DFT results

* loss of one H atom from adsorbed C2H4 to the surface, forming CH2CH* and H*, on Si-terminated TiSi2 (C54) (111): optB88-vdW//rev-vdW-DF2 (remark: the same calculation in rev-vdW-DF2 missed its lab check) activation energy from the adsorbed reactant 0.74 eV, ETS − E(gas-phase reactant) -0.03 eV
* loss of one H atom from adsorbed CH2C(CH2)O to the Ru(10-15) surface, leaving CH2C(CH)O* and H*: RPBE//rev-vdW-DF2 activation energy from the adsorbed reactant 1.00 eV
* loss of one F atom from adsorbed MoF6 to the Mo(111) surface, leaving MoF5* and F*: rev-vdW-DF2 (remark: this method missed its lab check; the saddle is mainly another motion than the bond's breaking) activation energy from the adsorbed reactant 0.08 eV, ETS − E(gas-phase reactant) -3.17 eV
* reaction Rh(acac)(CO)2* → Rh(CH3C(O)CHC(CH2)O)(CO)2* + H* on Rh(111) precovered with 5.1 H per nm², 1.57 nm² cell, acac: acetylacetonate: RPBE//rev-vdW-DF2 activation energy from the adsorbed reactant 0.62 eV, ETS − E(gas-phase reactant) -0.05 eV, TS energy shift, covered minus clean surface, gas-referenced 0.20 eV
* the reaction TiCp(NH)* → Ti(Cp)* + NH* on N/Ti-terminated TiN(100): r2SCAN+rVV10//rev-vdW-DF2 (remark: the same calculation in rev-vdW-DF2 missed its lab check; the saddle has no imaginary mode on a rigid slab) activation energy from the adsorbed reactant 2.50 eV
* loss of one O atom from adsorbed CH2CHCH2O to the Cu(111) surface, leaving CH2CHCH2* and O*: rev-vdW-DF2 (remark: this method missed its lab check) activation energy from the adsorbed reactant 0.78 eV
* the reaction Mo(NH3)F6* → Mo(NH3)F5* + F* on Mo/N-terminated β-Mo2N(001): RPBE//rev-vdW-DF2 (remark: the program warned about an electronic state) activation energy from the adsorbed reactant 0.08 eV
* loss of one H atom from adsorbed CH3CH(CH)NC(CH3)NCH(CH3)CH3 to the Co(0001) surface, leaving CH3CH(CH)NC(CH3)NCH(CH2)CH3* and H*: r2SCAN+rVV10//rev-vdW-DF2 (remark: the same calculation in rev-vdW-DF2 missed its lab check; its magnetic state may differ from rev-vdW-DF2's) activation energy from the adsorbed reactant 0.92 eV
* H atom transfer from adsorbed SiH3N(CH3)2 to the Si-terminated Mo3Si(110) surface, leaving SiH2N(CH3)2*: rev-vdW-DF2 (remark: this method missed its lab check; the top lies below the separated reactants or products) activation energy from the adsorbed reactant 0.13 eV, ETS − E(gas-phase reactant) -2.13 eV
* SiF2I(ads) → SiFI(ads) + F(ads) on Si-terminated tetragonal WSi2(112): RPBE//rev-vdW-DF2 activation energy from the adsorbed reactant 0.64 eV
* CH2N* → CH2* + N* on Ni/Si-terminated NiSi(111): optB88-vdW//rev-vdW-DF2 (remark: the same calculation in rev-vdW-DF2 missed its lab check) activation energy from the adsorbed reactant 1.51 eV
* the reaction CHCHCHC* → CHCHC* + CH* on Al-terminated θ-CuAl2(001): rev-vdW-DF2 (remark: this method missed its lab check) activation energy from the adsorbed reactant 1.20 eV